DFT results

BaVNiP2 (No. 119) by PBEsol → lowest optical phonon at the zone centre (negative if imaginary) 91.43 cm⁻¹
RuNi5 (Pmmn), (010) surface, 7.5 Å film by HISS → net moment 1.07 μB/atom
YGeS (No. 139), Bi atom occupying a Ge lattice site (Bi_{Ge}), sublattice concentration 1/10 by PBEsol → density of states within about 0.4 eV of the Fermi level 0.350 states/eV per atom
KIO2F2 (Pca21), (100) surface, 4.1 Å film by HSE06 → calculated smallest direct gap 5.875 eV
silver aluminum oxide (AgAlO2) (No. 122), (1 1 0) facet, 8.7 Å thick layer by r2SCAN+D3(BJ) → calculated smallest direct gap 1.586 eV
ScIn2Al2N5 (No. 8) by optB86b-vdW → mean electron mass 0.27 m_e
Nb7Rh6 (No. 166), (10-11) facet, 4.4 Å thick layer by SevenNet-0 (machine-learned potential) → surface energy 2.01 J/m2
Ge3Te4 (No. 12) by r2SCAN+SOC → calculated band gap 0.00 eV
BaRh2Zn (No. 160), (11-20) facet, 6.6 Å thick layer by r2SCAN → calculated band gap 0.00 eV
V5P3 (No. 193), neutral C interstitial (C_{i}), calculated in a cell of 32 atoms by PBEsol → density of states within about 0.4 eV of the Fermi level 0.849 states/eV per atom
SrPd4Si4 (No. 87), (1 0 0) facet, 8.3 Å thick layer by PBEsol → surface energy 1.37 J/m2
Ni3Si (Pm-3m), Na substituting for Si, 1 in 8 by r2SCAN (remark: doubtful: the cells may be in different spin or electronic states, so their differences needn't come from the stated change) → density of states within about 0.4 eV of the Fermi level 0.618 states/eV per atom
stannite-type copper manganese tin selenide, Pb atom occupying a Sn lattice site (Pb_{Sn}), sublattice concentration 1/4 by r2SCAN → lattice constant a 5.773 Å, lattice constant c 11.46 Å, mean distance from the doped site to its 4 nearest neighbours 2.748 Å, change in volume per atom 0.758 %
CuGaW2O8 (No. 15), F atom occupying an O lattice site (F_{O}) (next to 1 Cu and 2 W), sublattice concentration 1/32 by r2SCAN → lattice constant a 9.219 Å, lattice constant b 11.36 Å, lattice constant c 4.945 Å, mean distance from the doped site to its 3 nearest neighbours 2.163 Å, change in volume per atom 0.645 %
ordered PbS0.75Te0.25 (No. 6) by r2SCAN → calculated widest gap near the Fermi level 0.672 eV, calculated gap between filled and empty levels 0.672 eV
IrMoO5 (No. 38), Ta atom occupying a Mo lattice site (Ta_{Mo}), sublattice concentration 1/4 by r2SCAN+rVV10+SOC (remark: doubtful: the average over energy may be far from the value at the Fermi level itself, and can even change the other way) → density of states within about 0.4 eV of the Fermi level 0.264 states/eV per atom
Ba3As2P (No. 189), neutral H interstitial (H_{i}), calculated in a cell of 36 atoms by r2SCAN → largest shift of a host atom 0.171 Å
trigonal BaSi2 (P-3m1), W substituting for Ba, 1 in 9 by r2SCAN → substitution energy 4.45 eV
YCo2Si2 (I4/mmm) by r2SCAN → energy of formation -0.78 eV/atom
Li3IrO4 (No. 2), K atom occupying a Li lattice site (K_{Li}) (site 1 of 2), sublattice concentration 1/18 by r2SCANh → calculated widest gap near the Fermi level 1.807 eV, calculated gap between filled and empty levels 1.807 eV, net spin moment of the cell 0.000 μB, largest spin moment on one atom 0.993 μB
La3BiO (R-3m), H substituting for O, 1 in 9 by PBEsol → density of states within about 0.4 eV of the Fermi level 1.041 states/eV per atom
SrCuO6I (No. 149), (11-20) facet, 7.7 Å thick layer by r2SCAN+D4 (remark: doubtful: it includes the strain energy of another functional's geometry) → surface energy 1.32 J/m2
CaCuBi (No. 186), (10-10) facet, 8.0 Å thick layer by HSE06 (remark: doubtful) → calculated smallest direct gap 0.408 eV
LaZn2GaGe (Imm2), (010) surface, 4.3 Å film by PBEsol → density of states within about 0.2 eV of the Fermi level 0.955 states/eV per atom
AgCuNiSn (P21/m), neutral Cu vacancy, 32-atom cell by r2SCAN → mean outward shift of the defect site's first shell of neighbours -0.037 Å, largest shift of a host atom 0.180 Å
Sn2CdTe3 (Fmmm) by HISS → density of states within about 0.4 eV of the Fermi level 0.120 states/eV per atom
Nb2Mo3Se10 (Cm) by BEEF-vdW → calculated band gap 0.00 eV
La3MnGaS7 (No. 173) by PBEsol (remark: not the ground state) → elastic constant C44 35.66 GPa, largest spin moment on one atom 4.177 μB, Poisson's ratio (Hill average) 0.290, longitudinal speed of sound in a polycrystal 4.600 km/s, transverse speed of sound in a polycrystal 2.501 km/s, elastic Debye temperature 296.3 K
ordered In0.875Al0.125P (No. 42) by PBEsol → energy of formation -0.25 eV/atom
SrIrO4 (No. 15) by PBEsol → energy of formation -1.50 eV/atom
Ta5Nb2, (101)-cut slab, parent-cubic {710} orientation, thickness of about 10 Å, with replacement of the outermost tantalum by titanium by PBEsol → density of states within about 0.2 eV of the Fermi level 1.164 states/eV per atom
MgLa12In3 (No. 123), neutral missing La atom (v_{La}) (site 1 of 5), calculated in a cell of 32 atoms by HSE06 → density of states within about 0.4 eV of the Fermi level 0.954 states/eV per atom